Relaxed structures from a DFT study of the gas-phase protolysis Mo(NH2)Cl3 + NH3 → Mo(NH2)2Cl2 + HCl

They can include metastable forms and fragments. Learned potentials proposed many of the starting structures.

A free molecule (3 Cl, 2 H, 1 Mo and 1 N atoms, singlet), relaxed in ωB97X-D3(BJ):
7
pbc="F F F"
Mo 0.476 -0.302 -0.422
Cl -0.55 -2.261 -0.012
Cl 2.546 -0.425 0.437
Cl 0.212 0.164 -2.603
N -0.661 0.742 0.65
H -1.434 0.337 1.166
H -0.588 1.744 0.784

The reactants' complex (3 Cl, 5 H, 1 Mo and 2 N atoms, triplet), relaxed in ωB97X-D3(BJ):
11
pbc="F F F"
Mo -0.568 0.697 0.016
Cl -1.046 2.912 -0.42
Cl -2.139 -0.211 -1.375
Cl -0.8 0.803 2.288
N 1.184 0.854 -0.674
H 1.889 0.133 -0.737
H 1.501 1.745 -1.036
N -0.044 -1.469 0.425
H -0.86 -1.896 0.855
H 0.157 -1.994 -0.421
H 0.727 -1.574 1.079
